First-principles data

With HSE06, we obtain for LaMoO₃ (lanthanum molybdenum oxide) [#62] a volume per atom of 13.1 Å3/atom.